rutile polymorph of TiO2, (101) film strained 50% of the way to the lattice of RuO2, space group P21/c, the ideal rutile cell's axes
functional: PBEsol
remark: the same calculation in r2SCAN+rVV10 missed its lab check; r2SCAN+rVV10 missed a lab check of how strain shifts anatase's soft mode; undoped rutile TiO2 comes out much too soft
soft-mode frequency along a: 76 cm-1
soft-mode frequency along b: 111 cm-1
soft-mode frequency along c: 76 cm-1
soft-mode share of the ionic permittivity along a: 0.37
soft-mode share of the ionic permittivity along b: 0.94
soft-mode share of the ionic permittivity along c: 0.85

reaction Ti(N(CH3)2)2Cl2(g) + 3/2 Si2H6(g) → TiSi2(s) + 2 CH3NCH2(g) + SiCl2(g) + 11/2 H2(g)
functional: optB88-vdW//rev-vdW-DF2
remark: this method missed its lab check, putting depositions too far uphill
electronic reaction energy: 4.22 eV
reaction free energy with each gas at 1 bar (200 °C): 0.25 eV
reaction free energy with each gas at 1 bar (300 °C): -0.46 eV
reaction free energy with each gas at 1 bar (400 °C): -1.18 eV

NiFCl⁻(g) → NiF⁻(g) + Cl(g)
functional: ωB97M-V//ωB97X-D3(BJ)
remark: not checked against measurements; a ground state's spin is unsure; an electronic state is unsure
dissociation energy at 0 K: 5.29 eV

amorphous ternary oxide containing indium and gallium in a mole ratio of 3 to 1, In atom (with a share of the trapped electrons; neighbours O at 2.12, 2.13, 2.27, 2.48 and 2.52 Å; nearest metal In at 2.98 Å; 3.8 Å from the defect) at interstitial H (charge -1; as a hydroxyl; nearest metals In at 2.6 Å, In at 2.8 Å, In at 2.8 Å, In at 2.9 Å and Ga at 3.0 Å)
functional: HSE06 ΔSCF on r²SCAN geometries
remark: not checked against measurements; a learned potential made the glass; the structure isn't a minimum in HSE06; it may ionize in a larger cell; metals trap two of the electrons, and in HSE06 such forms are almost never as stable as charge +1; includes a lasting rearrangement of the glass; without the cell's charged background, about 0.2 eV higher per unit of positive charge
core-level In 3d binding-energy shift (relative to its element's mean in the defect-free film): -0.30 eV